| crystal | space group | case | theory | remark | result |
|---|---|---|---|---|---|
| c-Si | - | Fe_i–Al_Si, total spin moment of 4 μB in the +1 charge state and 3 μB in the 0 charge state | DD-r2SCAN | such values missed their lab check | lattice relaxation energy in charge state +1, starting from the relaxed structure of charge state 0 0.10 eV; Huang–Rhys factor on the q = +1 potential energy surface, starting from the q = 0 structure 5.4; effective mode energy in charge state +1, one-dimensional +1/0 configuration coordinate 18 meV; lattice relaxation energy in charge state 0, starting from the relaxed structure of charge state +1 0.11 eV; Huang–Rhys factor on the q = 0 potential energy surface, starting from the q = +1 structure 6.3; effective mode energy in charge state 0, one-dimensional +1/0 configuration coordinate 18 meV |
| HfO2 | Pca21 | N on O's site, on the O site with 3 Hf neighbours at a mean 2.10 Å, net spin 0 μB at charge +1 and 1 μB at charge 0 | r2SCAN | a lower electronic state was found; such values missed their lab check | lattice relaxation energy in charge state +1, starting from the relaxed structure of charge state 0 1.48 eV; lattice relaxation energy in charge state 0, starting from the relaxed structure of charge state +1 4.05 eV |
| α-Al2O3 | - | v_O–F_O, total spin moment of 0 μB in the -1 charge state and 1 μB in the -2 charge state | HISS | the same atoms are lower as another defect; such values missed their lab check | lattice relaxation energy in charge state -1, starting from the relaxed structure of charge state -2 1.55 eV; Huang–Rhys factor on the q = -1 potential energy surface, starting from the q = -2 structure 26; effective mode energy in charge state -1, one-dimensional -1/-2 configuration coordinate 51 meV; lattice relaxation energy in charge state -2, starting from the relaxed structure of charge state -1 1.49 eV; Huang–Rhys factor on the q = -2 potential energy surface, starting from the q = -1 structure 25; effective mode energy in charge state -2, one-dimensional -1/-2 configuration coordinate 51 meV |